Simulation summary

Task: estimate the DFT-PBEsol result for Cs2GeCl5Br [I4mm] (+0.8% uniaxial strain along [110]).
Answer: energy difference ΔE with respect to the unstrained lattice 0.076 meV/atom and axial stress under uniaxial loading (tensile positive) 0.101 GPa

Task: estimate the PET-OMat-S (machine-learned potential) result for Ta3Sn [Pm-3n] (-2.4% biaxial strain in the (001) plane).
Answer: energy difference ΔE with respect to the unstrained lattice 18.39 meV/atom and direction-averaged in-plane stress σ_ip (positive for tension) -7.127 GPa

Q: What does SCAN+rVV10 give for LaTaO4 [I41/a] (+3.6% biaxial strain in the (001) plane)?
A: The energy difference ΔE with respect to the unstrained lattice is 25.29 meV/atom and the direction-averaged in-plane stress σ_ip (positive for tension) is 7.741 GPa.

Q: What does PET-OMAD-S (machine-learned potential) give for ordered Sc4ZrZn0.5Hg0.5 [I4/mmm] (+2% uniaxial strain along [110], other dimensions held)?
A: The energy difference ΔE with respect to the unstrained lattice is 2.603 meV/atom and the axial stress under uniaxial loading (tensile positive) is 1.842 GPa.

Task: estimate the DFT (r2SCAN) result for InGa3N4 [Amm2] (+1% biaxial strain in the (001) plane).
Answer: energy difference ΔE with respect to the unstrained lattice 1.643 meV/atom and direction-averaged in-plane stress σ_ip (positive for tension) 2.220 GPa

Task: estimate the vdW-DF-cx result for Mg2NiN2 [C2/m] (-1.5% biaxial strain in the (001) plane) (remark: doubtful: it relaxed to a cell whose proportions differ from the given one's by over 8%).
Answer: energy difference ΔE with respect to the unstrained lattice 4.592 meV/atom and direction-averaged in-plane stress σ_ip (positive for tension) -3.921 GPa

Q: What does GAM give for MgO2 [Pa-3] (-1.5% biaxial strain in the (001) plane)?
A: The energy difference ΔE with respect to the unstrained lattice is 4.091 meV/atom and the direction-averaged in-plane stress σ_ip (positive for tension) is -4.212 GPa.

Q: What does PET-OMAD-S+D3(BJ) (machine-learned potential) give for rutile GeO2 [P42/mnm] (+1.6% uniaxial strain along [110])?
A: The energy difference ΔE with respect to the unstrained lattice is 3.076 meV/atom and the axial stress under uniaxial loading (tensile positive) is 6.487 GPa.

Task: estimate the rVV10 result for Sn3TeSe5 [R3] (-0.75% biaxial strain in the (0001) plane).
Answer: energy difference ΔE with respect to the unstrained lattice 0.839 meV/atom and direction-averaged in-plane stress σ_ip (positive for tension) -0.656 GPa

Q: What does PET-OMat-S (machine-learned potential) give for CoPdNi4 [Cmmm] (+1.5% biaxial strain in the (001) plane)?
A: The energy difference ΔE with respect to the unstrained lattice is 3.583 meV/atom and the direction-averaged in-plane stress σ_ip (positive for tension) is 3.178 GPa.

Q: What does r2SCAN+rVV10 give for Cu2SiS3 [Cmc21] (+2% uniaxial strain along [100], other dimensions held)?
A: The energy difference ΔE with respect to the unstrained lattice is 3.049 meV/atom and the axial stress under uniaxial loading (tensile positive) is 2.805 GPa.

Q: What does PET-OMat-S (machine-learned potential) give for CuPbAsO4 [P-1] (+0.75% biaxial strain in the (001) plane) (remark: doubtful: a label or description may not fit the structure that was computed)?
A: The energy difference ΔE with respect to the unstrained lattice is 0.277 meV/atom and the direction-averaged in-plane stress σ_ip (positive for tension) is 0.416 GPa.

Q: What does DFT (LDA) give for ordered Sn0.1Ge0.3Si0.6 [R3m] (-1.2% biaxial strain in the (0001) plane)?
A: The energy difference ΔE with respect to the unstrained lattice is 3.281 meV/atom and the direction-averaged in-plane stress σ_ip (positive for tension) is -2.053 GPa.

Task: estimate the rev-vdW-DF2 result for 4H-SnS2 [P63mc] (+1% biaxial strain in the (0001) plane).
Answer: energy difference ΔE with respect to the unstrained lattice 1.899 meV/atom and direction-averaged in-plane stress σ_ip (positive for tension) 1.366 GPa

Q: What does CHGNet 0.3.0+D3(BJ) (machine-learned potential) give for NaIn3P2Te2 [P-4m2] (-2% biaxial strain in the (001) plane)?
A: The energy difference ΔE with respect to the unstrained lattice is 0.823 meV/atom and the direction-averaged in-plane stress σ_ip (positive for tension) is -0.190 GPa.

Q: What does r2SCAN+rVV10 give for 2H-MoTe2 [P63/mmc] (+2.4% shear strain between [11-20] and [0001])?
A: The energy difference ΔE with respect to the unstrained lattice is 0.840 meV/atom and the shear stress τ is 0.430 GPa.

Q: What does CHGNet 0.3.0 (machine-learned potential) give for ordered GaP0.25Sb0.75 [Cm] (-2.4% biaxial strain in the (001) plane)?
A: The energy difference ΔE with respect to the unstrained lattice is 3.983 meV/atom and the direction-averaged in-plane stress σ_ip (positive for tension) is -0.986 GPa.

Task: estimate the DFT-PBEsol result for stannite-type Cu2ZnSiTe4 (-2.4% biaxial strain in the (100) plane).
Answer: energy difference ΔE with respect to the unstrained lattice 7.360 meV/atom and direction-averaged in-plane stress σ_ip (positive for tension) -1.932 GPa

Q: What does PET-OMat-S (machine-learned potential) give for Y2C3N6 [C2/m] (-2.4% biaxial strain in the (001) plane)?
A: The energy difference ΔE with respect to the unstrained lattice is 7.632 meV/atom and the direction-averaged in-plane stress σ_ip (positive for tension) is -4.068 GPa.

Task: estimate the rigid-ion Morse (force field) result for CaO (+1.6% biaxial strain in the (111) plane, other dimensions held).
Answer: energy difference ΔE with respect to the unstrained lattice 5.615 meV/atom and direction-averaged in-plane stress σ_ip (positive for tension) 3.975 GPa

Task: estimate the GFN1-xTB (tight binding) result for ordered In0.5Ga0.5N [P-4m2] (+1% biaxial strain in the (100) plane).
Answer: energy difference ΔE with respect to the unstrained lattice 1.465 meV/atom and direction-averaged in-plane stress σ_ip (positive for tension) 1.548 GPa

Task: estimate the optB88-vdW result for CsZnTlF4 [I4mm] (+3% uniaxial strain along [001]).
Answer: energy difference ΔE with respect to the unstrained lattice 2.006 meV/atom and axial stress under uniaxial loading (tensile positive) 1.168 GPa

Task: estimate the Stillinger-Weber (force field) result for ordered Hg0.5Zn0.5S0.5Se0.5 [P3m1] (+1% biaxial strain in the (0001) plane).
Answer: energy difference ΔE with respect to the unstrained lattice 1.665 meV/atom and direction-averaged in-plane stress σ_ip (positive for tension) 1.130 GPa

Q: What does DFT (r2SCAN) give for AlN (-3.6% biaxial strain in the (10-10) plane)?
A: The energy difference ΔE with respect to the unstrained lattice is 37.98 meV/atom and the direction-averaged in-plane stress σ_ip (positive for tension) is -16.38 GPa.

Q: What does PET-MAD-S 1.6 (machine-learned potential) give for hexagonal Mg3BN3 (+1.5% biaxial strain in the (0001) plane, other dimensions held)?
A: The energy difference ΔE with respect to the unstrained lattice is 3.916 meV/atom and the direction-averaged in-plane stress σ_ip (positive for tension) is 3.265 GPa.

Task: estimate the PBEsol+D3 result for inverse perovskite Sr3SnO (+0.8% uniaxial strain along [001]).
Answer: energy difference ΔE with respect to the unstrained lattice 0.501 meV/atom and axial stress under uniaxial loading (tensile positive) 0.767 GPa

Q: What does r2SCAN+rVV10 give for InAl4N2P3 [R3m] (+3% biaxial strain in the (10-10) plane, other dimensions held)?
A: The energy difference ΔE with respect to the unstrained lattice is 23.93 meV/atom and the direction-averaged in-plane stress σ_ip (positive for tension) is 6.920 GPa.

Task: estimate the DFT (LDA) result for Rb2AuCuSe2 [C2/m] (-2% uniaxial strain along [001]).
Answer: energy difference ΔE with respect to the unstrained lattice 2.360 meV/atom and axial stress under uniaxial loading (tensile positive) -1.247 GPa

Q: What does DFT-PBEsol give for MgSiO3 post-perovskite [Cmcm] (+1.12% shear strain between [010] and [100])?
A: The energy difference ΔE with respect to the unstrained lattice is 0.242 meV/atom and the shear stress τ is 0.847 GPa.

Task: estimate the DFT-PBEsol result for Zn2Ga3AlO8 [R-3m] (+3% biaxial strain in the (0001) plane) (remark: doubtful: two programs disagree under PBEsol).
Answer: energy difference ΔE with respect to the unstrained lattice 21.01 meV/atom

Q: What does DFT-PBEsol give for tetragonal BaO2 (-2% uniaxial strain along [100])?
A: The energy difference ΔE with respect to the unstrained lattice is 2.185 meV/atom and the axial stress under uniaxial loading (tensile positive) is -2.010 GPa.

Q: What does rev-vdW-DF2 give for BaPbI [R-3m] (+2% uniaxial strain along [11-20])?
A: The energy difference ΔE with respect to the unstrained lattice is 1.129 meV/atom and the axial stress under uniaxial loading (tensile positive) is 0.396 GPa.